Formula  Space group  Case  Method  Remark  Result  expt.
Ga5N3PAs  Imm2  -  vdW-DF-cx  -  density of states N(E) averaged over approximately EF ± 0.2 eV 0.071 states/eV per atom  -
MgCd2ZnTe4  R3m  -  r²SCAN+D4  doubtful: it includes the strain energy of another functional's geometry  formation energy per atom -0.7 eV atom⁻¹  -
In4Al2AsSb5  P3m1  -  PET-MAD-S 1.6 (machine-learned potential)  without LO-TO splitting  highest optical phonon frequency at Γ 312 cm⁻¹  -
FeK2GeTe4  I-42m, #121  uniaxially strained by -0.5% along [001]  r2SCAN meta-GGA  without LO-TO splitting  highest optical phonon frequency at Γ 252 cm⁻¹  -
intermetallic Ni4AuSn3  P4/mmm, #123  -  OFR2  -  density of states N(E) averaged over approximately EF ± 0.2 eV 0.449 states/eV per atom  -
SrPdPt2O6  Cmmm  -  GGA-PBEsol  doubtful: the gap is so narrow that the bands may be crossed or inverted  calculated electronic band gap 0.0 eV  -
ScIn3O6 (scandium indium oxide)  P-6m2, #187  -  GGA-PBEsol  -  volume 13 Å3/atom  -
Mg2Sc6N (magnesium scandium nitride)  Fm-3m, #225  -  HISS  -  volume 21 Å3/atom  -
rhombohedral potassium metaniobate  R3m, #160  -  DFT-LDA  -  total (electronic + ionic) dielectric constant 78  KNbO3 (Amm2): static permittivity = 700 (293 K, approximate value)
CsScTe2 (cesium scandium telluride)  P63/mmc, #194  -  HSEsol  -  volume 35 Å3/atom  -
Na2CsSbO4  I-42m, #121  -  r2SCAN meta-GGA  -  minimum optical phonon frequency ω_min at the Γ point (imaginary modes negative) 87.49 cm⁻¹; average high-frequency dielectric constant 2.795; directionally averaged long-wavelength refractive index 1.672; optical birefringence (extraordinary minus ordinary) 0.013  -
LiCdSeCl  R3m  on the lattice of LiMgSeCl  TASK  -  calculated electronic band gap 3.2 eV  -
CsLiZnSe2 (cesium lithium zinc selenide)  I-4m2, #119  constrained to the CsLiZnS2 lattice  GGA-PBEsol  -  minimum optical phonon frequency ω_min at the Γ point (imaginary modes negative) 81.22 cm⁻¹; average high-frequency dielectric constant 5.709; directionally averaged long-wavelength refractive index 2.389; optical birefringence (extraordinary minus ordinary) -0.107  -
intermetallic Ag4CuAl5  P-6m2, #187  -  EAM (force field)  doubtful: it relaxed to a cell whose proportions differ from the given one's by over 8%; without LO-TO splitting  highest optical phonon frequency at Γ 275 cm⁻¹  -
TaMo8  I4/mmm  +0.75% shear strain between [001] and [100]  GGA-PBEsol  -  minimum optical phonon frequency ω_min at the Γ point (imaginary modes negative) 127.3 cm⁻¹  -
TaZnAl2  I4/mmm  -  GGA-PBEsol  -  ρ × λ (directional average) 15.18 10⁻¹⁶ Ω m²; basal-plane resistivity scaling figure of merit (ρ0λ) 14.80 10⁻¹⁶ Ω m²; ρ × λ parallel to the c axis 16.00 10⁻¹⁶ Ω m²; Poisson's ratio (Voigt–Reuss–Hill average) 0.234; polycrystalline longitudinal sound velocity 5.691 km s⁻¹; transverse sound velocity vt of the polycrystalline aggregate 3.354 km s⁻¹  -
intermetallic RuCo2Ni2  R-3m, #166  -  DFT-LDA  -  net spin moment 0.8 μ_B/atom  -
Sc3TaO (scandium tantalum oxide)  Pm-3m, #221  -  r2SCAN meta-GGA  -  electron-phonon resistivity at 300 K 86 μΩ-cm  -
ZrAl2 (zirconium dialuminide)  P6/mmm, #191  -  r2SCAN meta-GGA  -  volume 18 Å3/atom  -
Ce2FeCo3P4 (cerium iron cobalt phosphide)  C222, #21  -  optB86b-vdW  -  density of states N(E) averaged over approximately EF ± 0.4 eV 1.401 states/eV per atom; spin polarization ratio near the Fermi energy 2.69 %; maximum local spin moment 0.635 μB  -
YCuOTe  P4/nmm  -  HSE06 hybrid DFT  -  calculated electronic band gap 2.1 eV  -
intermetallic Pd2AlSn3  Pn-3m, #224  -  PET-OMAD-S (machine-learned potential)  -  B0 90 GPa  -
Zn2MgSe2Te  Imm2, #44  -  HSE06 hybrid DFT  -  unit-cell parameter a 4.179 Å; lattice parameter b 12.68 Å; c-axis length 5.931 Å; mass density 4.655 g cm⁻³; mean nearest-neighbor separation 2.519 Å  -
LiInSe2 (lithium selenoindate)  P-4m2, #115  constrained to the LiGaSe2 lattice  r²SCAN50  -  calculated electronic band gap 5.2 eV  unstrained LiInSe2 (orthorhombic, Pna21): band gap = 2.86 eV (direct)
Ga4Zn2InMgBa2  C222, #21  -  GGA-PBEsol  -  volume 23 Å3/atom  -
AlN (aluminium nitride)  R3m, #160  -  HSE06 hybrid DFT  -  calculated electronic band gap 5.1 eV  AlN (P63mc): band gap = 5.9 eV
YSc2InN  P4/mmm  -0.75% uniaxial strain along [110]  MS-B86bl  -  calculated electronic band gap 0.0 eV  -
K4SeSO6  P3m1, #156  -  TASK  -  calculated electronic band gap 5.8 eV  -
Cd6SSe2Te3  Pm  -  MACE-MPA-0 (machine-learned potential)  -  volume 33 Å3/atom  -
WPt2  Cmcm  -  GGA-PBEsol  -  EPC constant λ 0.289; electronic mean free path ℓ at 300 K 9.519 nm  -
Nb4Rh4Sn3Sb  P-43m  -  HSE06 hybrid DFT  -  density of states N(E) averaged over approximately EF ± 0.4 eV 0.721 states/eV per atom  -
Zn2IBr3  P-4m2, #115  -  AM05  -  density of states N(E) averaged over approximately EF ± 0.2 eV 0.193 states/eV per atom  -